DFT results

- reaction Rh(acac)(CO)* → Rh(acac)* + CO* on Rh(111), acac: acetylacetonate: harmonic transition-state theory on optB88-vdW//rev-vdW-DF2 (remark: the same calculation in rev-vdW-DF2 missed its lab check on barriers) base-10 logarithm of the forward reaction rate constant in s⁻¹ at 200 °C 7.9, base-10 logarithm of the forward reaction rate constant in s⁻¹ at 300 °C 8.9, base-10 logarithm of the forward reaction rate constant in s⁻¹ at 400 °C 9.5, log10(k_rev/s⁻¹) at 300 °C, per site at unit coverages 12.4
- reaction TaCp(CO)* → Ta(CO)* + (Cp)* on N-terminated ε-TaN(10-11): harmonic transition-state theory on optB88-vdW//rev-vdW-DF2 (remark: the same calculation in rev-vdW-DF2 missed its lab check on barriers; no saddle, and the path may rise further) base-10 logarithm of the forward reaction rate constant in s⁻¹ at 200 °C -2.8, base-10 logarithm of the forward reaction rate constant in s⁻¹ at 300 °C -0.2, base-10 logarithm of the forward reaction rate constant in s⁻¹ at 400 °C 1.7, log10(k_rev/s⁻¹) at 300 °C, per site at unit coverages 11.9
- reaction Mo(acac)* → Mo* + acac* on Mo(111), acac: acetylacetonate: harmonic transition-state theory on optB88-vdW//rev-vdW-DF2 (remark: the same calculation in rev-vdW-DF2 missed its lab check on barriers; the barrier may be too low, as DFT didn't follow the whole path; an earlier saddle may be higher; the saddle is mainly another motion than the bond's breaking) base-10 logarithm of the forward reaction rate constant in s⁻¹ at 200 °C 4.0, base-10 logarithm of the forward reaction rate constant in s⁻¹ at 300 °C 5.6, base-10 logarithm of the forward reaction rate constant in s⁻¹ at 400 °C 6.8, log10(k_rev/s⁻¹) at 300 °C, per site at unit coverages 4.3
- elementary step CH2CO* → CH2* + CO* on Si-terminated RhSi(011) in the MnP structure (b < a < c setting): harmonic transition-state theory on rev-vdW-DF2 (remark: this method missed its lab check on barriers) base-10 logarithm of the forward reaction rate constant in s⁻¹ at 200 °C 4.2, base-10 logarithm of the forward reaction rate constant in s⁻¹ at 300 °C 5.9, base-10 logarithm of the forward reaction rate constant in s⁻¹ at 400 °C 7.1, log10(k_rev/s⁻¹) at 300 °C, per site at unit coverages 6.4, log10 γ at 300 °C, γ = reaction probability per gas-surface collision 0.0